DFT results

| Formula | Symmetry | Case | Theory | Remark | Result |
|---|---|---|---|---|---|
| PbZn3SSe3 | Pmm2 | - | HSE06 | - | longest Zn–neighbour distance in the first coordination sphere 2.669 Å |
| zeta phase FeZn13 | - | +1.2% biaxial strain in the (001) plane | r2SCAN | - | longest Zn–neighbour distance in the first coordination sphere 3.103 Å; lattice strain perpendicular to the (001) planes -0.926 % |
| C4H10Cl2N10Zn | C2/c | at 4 GPa | r2SCAN+rVV10 | - | longest Zn–neighbour distance in the first coordination sphere 1.975 Å; relative volume change -13.51 % |
| BaNi2Zn3 | Cmcm | - | r2SCAN | - | longest Zn–neighbour distance in the first coordination sphere 2.795 Å |
| Cd3Hg2ZnTe6 | Cm | +3% biaxial strain in the (001) plane | r2SCAN | - | longest Zn–neighbour distance in the first coordination sphere 2.772 Å; lattice strain perpendicular to the (001) planes -2.342 % |
| Ag2ZnSiS4 | Pc | at 3 GPa | HSE06 | - | longest Zn–neighbour distance in the first coordination sphere 2.341 Å; relative volume change -4.241 % |
| Cs2ZnCl3F2 | Amm2 | - | r2SCAN | - | longest Zn–neighbour distance in the first coordination sphere 2.392 Å |
| ordered Sr2InZn3Sn1.5Ge2.5 | Fmm2 | +0.75% biaxial strain in the (001) plane | r2SCAN | - | longest Zn–neighbour distance in the first coordination sphere 2.861 Å; lattice strain perpendicular to the (001) planes -0.394 % |
| ZnV2O6 | C2 | -3% uniaxial strain along [100], other dimensions held | PBEsol | doubtful | longest Zn–neighbour distance in the first coordination sphere 1.962 Å |
| Ta3ZnN | Cmcm | at 6 GPa | r2SCAN | - | longest Zn–neighbour distance in the first coordination sphere 2.712 Å; relative volume change -2.314 % |
| thortveitite-type zinc pyrovanadate | - | -3% biaxial strain in the (001) plane | HSE06 | - | longest Zn–neighbour distance in the first coordination sphere 2.406 Å |
| orthorhombic copper zinc silicon selenide | - | at 0.5 GPa | r2SCAN | - | longest Zn–neighbour distance in the first coordination sphere 2.490 Å; relative volume change -0.713 % |